Calculated properties

Q: What does revPBE give for Co2ZrSi2 in I4/mmm?
A: The formation energy is -0.8 eV/atom.